Calculated properties

r2SCAN run on Al₃Sc (Pm-3m, No. 221), L1_2, 2 GPa constant triaxial tension, shear in the [11-2] direction on the (111) plane, other stress components relaxed, stress and strain referenced to the state under hydrostatic tension finished: d(Al–Al) (most elongated Al–Al bond, shear strain γ = 0%) = 2.908 Å, d(Al–Al) (most elongated Al–Al bond, shear strain γ = 1.4%) = 2.928 Å, d(Al–Al) (most elongated Al–Al bond, shear strain γ = 3.5%) = 2.959 Å, d(Al–Al) (most elongated Al–Al bond, shear strain γ = 7%) = 3.015 Å, d(Al–Al) (most elongated Al–Al bond, shear strain γ = 10.5%) = 3.080 Å, d(Al–Al) (most elongated Al–Al bond, shear strain γ = 12.2%) = 3.116 Å
rev-vdW-DF2//r2SCAN+rVV10 run on hydroxylated α-cristobalite SiO₂(101) with 4.9 single silanols per nm², reaction O-Mn(EtCp)* + NH3 → O-Mn(NH2)* + EtCpH (co-reactant's ligand exchange; following O-H* + Mn(EtCp)2 → O-Mn(EtCp)* + EtCpH; the grafted Mn is bonded to one O and one OH of the surface), cell cross-section 1.63 nm² parallel to the surface (remark: r2SCAN+rVV10 missed its lab check on barriers; a lower path may exist; other bonds change too) finished: reverse activation energy from the adsorbed products = 1.47 eV
r2SCAN run on non-crystalline In-Zn oxide of metal composition In:Zn = 1:2, Zn atom (bonded to 4 O; 2.41 Å from the defect) at an O vacancy holding two H (charge +2; as one H on metal and a hydroxyl; the missing O was bonded to 2 In and 2 Zn; nearest metals In at 2.1 Å, Zn at 2.1 Å, Zn at 2.4 Å, In at 2.8 Å and Zn at 3.0 Å) (remark: such values missed their lab check; a learned potential made the glass; the sign means little, as η is near 1) finished: ⁶⁷Zn quadrupole coupling C_Q (eQV_zz/h) = -20.4 MHz, quadrupolar asymmetry = 0.94
PBEsol + Kubo-Greenwood run on Mo (Im-3m, No. 229), random distribution of Sb on the Mo sublattice, N_defects/N_sites = 12.0/100, static ions, directional average finished: ρ0 = 99.8 uOhm cm, specific residual resistivity of the defects ρ0/c = 8.3 μΩ cm per % of sites
r2SCAN molecular dynamics run on bare W(100), one impact of a neutral 15 eV He atom, incident along the normal, on a line that passes 1.86 Å from W at the top and 1.91 Å from W at the top, slab at 0 K (remark: not checked against measurements; a longer run might end differently; one trajectory, not a mean) finished: relaxed depth of the He that stays below the host's highest atom, negative above it = -6.8 Å, distance from the He that stays to the nearest W atom (after relaxing) = 6.99 Å, number of ruptured slab bonds left unhealed between the remaining atoms after relaxation = 0.00
HSE06 on r2SCAN geometries run on amorphous 1:2:1 indium-gallium-zinc oxide, O atom (bonded to 1 In, 1 Ga and 1 Zn at 1.83 to 2.14 Å), defect-free, melt-quenched sample 5 (remark: such values missed their lab check; a learned potential made the glass) finished: C_Q(¹⁷O) = 2.94 MHz
HSE06 on r2SCAN geometries run on non-crystalline Ga-Zn oxide of metal composition Ga:Zn = 5:1, O atom (bonded to 3 Ga and 1 Zn; 3.61 Å from the defect) at interstitial H (charge -1; as H on metal; nearest metals Ga at 1.6 Å, Ga at 1.7 Å, Ga at 2.8 Å, Ga at 3.0 Å and Ga at 3.1 Å) (remark: such values missed their lab check; a learned potential made the glass; usually not the lowest form at this charge) finished: C_Q(¹⁷O) = 2.37 MHz
rev-vdW-DF2//r2SCAN+rVV10 run on fluorinated monoclinic ZrO2(-111), with 18.0 F per nm², reaction Zr(SCH3)* + 3 F* → Zr vacancy + ZrF3(SCH3)(g) at a top Zr atom (originally bonded to 6 F; already out on the surface, 6.4 Å from its lattice site), in a rebuilt form of the surface, 1.33 nm² cell (remark: not checked against measurements; the surface has many rebuilt forms, and lower ones may exist; the surface is metastable, as it has a lower form) finished: etch product desorption energy = 2.09 eV
rev-vdW-DF2 run on unpassivated Ge(100) reconstructed into asymmetric dimers with p(2×2) periodicity, band of the antisymmetric deformation of CH3 bonded to N (4 modes per cell) at the reacting site after the step SiMe3(NMe2) → SiMe3* + NMe2*, cell covering 1.3 square nanometres (remark: the product may have lower forms) finished: intensity-weighted band center in the harmonic approximation = 1424 cm-1
binary-encounter-Bethe (BEB) theory on Hartree-Fock orbitals with an ωB97M-V threshold run on gaseous YCl2(NMe2), name: dichloro(dimethylamido)yttrium (remark: not checked against measurements) finished: total EI cross section (70 eV) = 18.0 Å², total EI cross section (100 eV) = 17.4 Å², total EI cross section (200 eV) = 13.7 Å², total EI cross section (500 eV) = 7.96 Å², total EI cross section (1000 eV) = 4.80 Å²
r2SCAN run on amorphous 2:1:3 indium-gallium-zinc oxide, O atom (bonded to 1 In, 1 Ga and 1 Zn; 3.51 Å from the defect) at interstitial H (charge -1; as a hydroxyl; nearest metals Zn at 2.5 Å, In at 2.7 Å, Zn at 2.7 Å, Zn at 2.8 Å and In at 3.1 Å) (remark: such values missed their lab check; a learned potential made the glass; metals trap two of the electrons, and in HSE06 such forms are almost never as stable as charge +1; includes a lasting rearrangement of the glass) finished: C_Q(¹⁷O) = 5.09 MHz, quadrupolar asymmetry = 0.41
r2SCAN run on amorphous In-Ga-Zn oxide (In:Ga:Zn = 1:3:2), Ga atom (bonded to 4 O; 3.11 Å from the defect) at interstitial H (charge +1; as a hydroxyl; nearest metals Ga at 2.3 Å, Ga at 2.4 Å, Zn at 2.5 Å, Zn at 2.9 Å and Ga at 3.1 Å) (remark: not checked against measurements; a learned potential made the glass; includes a lasting rearrangement of the glass; without the cell's charged background, about 0.2 eV higher per unit of positive charge; with the core hole its sign may differ) finished: initial-state Ga 1s binding energy relative to the average for gallium in the defect-free film = -0.04 eV, initial-state Ga 1s core-level shift (CLS) from the same atom's binding energy in the pristine structure = 0.11 eV